When thermal ALD of Ni$_{2}$Si on Ni-terminated δ-Ni$_{2}$Si(100) (b < a < c setting) using a NiCl$_{2}$/SiH$_{4}$/H$_{2}$ pulse sequence (doses: 10 Pa for 2 s then 100 Pa for 10 s then 100 Pa for 10 s, with 5 s purges) is calculated with a mean-field microkinetic model on optB88-vdW//rev-vdW-DF2 (worse than guessing on published processes) (remark: this model missed its lab check; growth from the precursor alone may be false; some by-products' volatility is assumed; saturation is unsure, as dense layers rebuild the surface; unlimited, CVD-like growth from an endless supply of gas, off the film's composition, with solid NiCl2 favoured; the amount may depend on the film's assumed reach), the net Ni growth per cycle (200 °C) is 30 atoms/nm², the net Si growth per cycle (200 °C) is 60 atoms/nm², the net Ni growth per cycle (300 °C) is 47 atoms/nm² and the net Si growth per cycle (300 °C) is 94 atoms/nm².

We ran a mean-field microkinetic model on rev-vdW-DF2 (worse than guessing on published processes) on thermal ALD of NiSi on Ni/Si-terminated NiSi(111) from NiCl2, then SiCl4, then H2 (doses: 10 Pa for 2 s then 100 Pa for 10 s then 100 Pa for 10 s, with 5 s purges) (remark: this model missed its lab check; growth from the precursor alone may be false; unlimited, CVD-like growth from an endless supply of gas, off the film's composition) and found that its net Ni growth per cycle (400 °C) is 16 atoms/nm² and its net Si growth per cycle (400 °C) is 0.046 atoms/nm².

We ran a mean-field microkinetic model on r2SCAN+rVV10//rev-vdW-DF2 (worse than guessing on published processes) on the CpNi(allyl)/SiH$_{3}$Cl thermal ALD process for NiSi$_{2}$ on Si-terminated NiSi$_{2}$(111) (doses: 10 Pa for 2 s then 100 Pa for 10 s, with 5 s purges) (remark: this model missed its lab check; growth from the precursor alone may be false; the model has no sink for the precursor's carbon, so any that stays limits growth; some by-products' volatility is assumed; saturation is unsure, as dense layers rebuild the surface; no growth of NiSi2, with solid C favoured; that may be false, as this functional puts deposition too far uphill; not yet steady) and found that its net Ni growth per cycle (300 °C) is 0.022 atoms/nm² and its net Si growth per cycle (300 °C) is 0.011 atoms/nm².